{"compound": "orthorhombic Sc4HfSiO4(AsO4)4", "space_group": "Imma, no. 74", "method": "r²SCAN", "formation energy from the elements [eV per atom]": -2.6}
{"compound": "hexagonal CuW2N3 (copper tungsten nitride)", "space_group": "P63/mmc, no. 194", "method": "r²SCAN", "formation energy from the elements [eV per atom]": -0.4}
{"compound": "monoclinic In3Se4S", "space_group": "Cm, no. 8", "method": "r2SCAN+rVV10", "formation energy from the elements [eV per atom]": -0.5}
{"compound": "Zn4Se3F2", "space_group": "I41/amd", "method": "r2SCAN+rVV10", "formation energy from the elements [eV per atom]": -1.4}
{"compound": "triclinic Zn4Be3H4Te5", "space_group": "P1, no. 1", "method": "r2SCAN+rVV10", "formation energy from the elements [eV per atom]": -0.3}
{"compound": "Rh4Ga3Sn", "space_group": "P4/mmm", "method": "GGA-PBEsol", "formation energy from the elements [eV per atom]": -0.6}
{"compound": "triclinic NaSrPaZrO6", "space_group": "P-1, no. 2", "method": "r²SCAN", "formation energy from the elements [eV per atom]": -3.4}
{"compound": "tetragonal Cs2MgTe2 (cesium magnesium telluride)", "space_group": "P42/mnm, no. 136", "method": "r2SCAN+rVV10", "formation energy from the elements [eV per atom]": -1.0}
{"compound": "Ba6Mg19Al4", "space_group": "R3m", "method": "r²SCAN", "formation energy from the elements [eV per atom]": -0.1}
{"compound": "tetragonal Ti3Os2Bi2 intermetallic", "space_group": "I4/mmm, no. 139", "method": "r²SCAN", "formation energy from the elements [eV per atom]": -0.4}
{"compound": "triclinic Mg3W4O16 (magnesium tungsten oxide)", "space_group": "P-1, no. 2", "method": "r2SCAN+U", "formation energy from the elements [eV per atom]": -2.3}
{"compound": "triclinic RbSr2GdSn12O16", "space_group": "P1, no. 1", "method": "r²SCAN", "formation energy from the elements [eV per atom]": -1.8}
{"compound": "orthorhombic Sr4Sb2O", "space_group": "Pnma, no. 62", "method": "r²SCAN", "formation energy from the elements [eV per atom]": -1.8}
{"compound": "tetragonal YOs2B2 (yttrium osmium boride)", "space_group": "I4/mmm, no. 139", "method": "r²SCAN", "formation energy from the elements [eV per atom]": -0.5}
{"compound": "cubic Tl3Al5O12 (thallium aluminum oxide)", "space_group": "Ia-3d, no. 230", "method": "r²SCAN", "formation energy from the elements [eV per atom]": -2.3}
{"compound": "KTa14Nb8Bi4", "space_group": "P4/mmm", "method": "r²SCAN", "formation energy from the elements [eV per atom]": -0.1}
{"compound": "hexagonal LaGaC6 (lanthanum gallium carbide)", "space_group": "P6/mmm, no. 191", "method": "r2SCAN+D4", "formation energy from the elements [eV per atom]": -0.2}
{"compound": "tetragonal CsRh10Al8Te2 (cesium rhodium aluminum telluride)", "space_group": "P4/mmm, no. 123", "method": "GGA-PBEsol", "formation energy from the elements [eV per atom]": -0.9}
{"compound": "orthorhombic MgNiIr5CdB2", "space_group": "Cmmm, no. 65", "method": "r²SCAN", "formation energy from the elements [eV per atom]": -0.3}
{"compound": "rhombohedral Ti5Ta2Ir2C6 (titanium tantalum iridium carbide)", "space_group": "R-3m, no. 166", "method": "r²SCAN", "formation energy from the elements [eV per atom]": -0.8}
{"compound": "tetragonal Tl2TaO4 (thallium tantalum oxide)", "space_group": "I4/mmm, no. 139", "method": "r²SCAN", "formation energy from the elements [eV per atom]": -1.8}
{"compound": "triclinic PbPr6O4(PO4)4", "space_group": "P-1, no. 2", "method": "HSE", "formation energy from the elements [eV per atom]": -3.0}
{"compound": "monoclinic CaScAl3O7 (calcium scandium aluminum oxide)", "space_group": "P21, no. 4", "method": "HSE", "formation energy from the elements [eV per atom]": -3.2}
{"compound": "tetragonal Sr2GeVO6", "space_group": "I4/mmm, no. 139", "method": "r2SCAN+U", "formation energy from the elements [eV per atom]": -2.7}
{"compound": "hexagonal Ca3Pd15Bi2 intermetallic", "space_group": "P63/mmc, no. 194", "method": "r²SCAN", "formation energy from the elements [eV per atom]": -0.4}
{"compound": "RbKSi2", "space_group": "P-42c", "method": "r²SCAN", "formation energy from the elements [eV per atom]": -0.1}
{"compound": "orthorhombic KNiAlH6 (potassium nickel aluminum hydride)", "space_group": "Imma, no. 74", "method": "r²SCAN", "formation energy from the elements [eV per atom]": -0.2}
{"compound": "orthorhombic Sn3Se2S", "space_group": "Pnma, no. 62", "method": "r2SCAN+rVV10", "formation energy from the elements [eV per atom]": -0.5}
{"compound": "tetragonal Ni2RhSi6 (nickel rhodium silicide)", "space_group": "I4/mmm, no. 139", "method": "r²SCAN", "formation energy from the elements [eV per atom]": -0.4}
{"compound": "Hf5Ta2C6O2", "space_group": "R-3m", "method": "r²SCAN", "formation energy from the elements [eV per atom]": -1.5}
{"compound": "cubic MnNiAl2 intermetallic", "space_group": "Fm-3m, no. 225", "system": "spin-unpolarized", "method": "r²SCAN", "formation energy from the elements [eV per atom]": -0.3}
{"compound": "rhombohedral PdHf8Ge3AsTe8", "space_group": "R-3m, no. 166", "method": "r²SCAN", "formation energy from the elements [eV per atom]": -0.9}